Calculated properties

Compound; Symmetry; System; Functional; Remark; Result
ordered HgS0.25Se0.5Te0.25; #115; -; DFT (PBEsol); -; "Voigt–Reuss–Hill shear modulus 14.15 GPa; Hill-averaged Young's modulus 38.83 GPa; single-crystal elastic constant C11 76.28 GPa; single-crystal elastic constant C12 31.79 GPa; single-crystal elastic constant C13 45.02 GPa; single-crystal elastic constant C33 58.94 GPa"
LiScC; #216; uniaxial strain ∥ [111]: +1%; mTASK; -; calculated VBM–CBM gap 1.61 eV
ScRhGa5; #123; -; WC; -; density of states within about 0.2 eV of the Fermi energy 0.300 states/eV per atom
HfZr4MoN6; #156; -; PET-MAD-S 1.6 (machine-learned potential); without LO-TO splitting; ω_max(Γ) 640 cm-1
Mg2B2C; #12; -; r2SCAN meta-GGA; -; volume per atom 13.2 Å³ per atom
ordered Cs0.25K0.25Rb0.5NaTe; #107; -; MACE-MPA-0 (machine-learned potential); -; volume per atom 38.0 Å³ per atom
In4AlGaN6; Pm; -; GFN1-xTB (tight binding); without LO-TO splitting; ω_max(Γ) 482 cm-1
La2NiZnB; P4/mmm; -; HSE06 hybrid DFT; -; "density of states within about 0.4 eV of the Fermi energy 0.623 states/eV per atom; frequency of the highest optical mode at Γ in the computed cell 698.0 cm-1"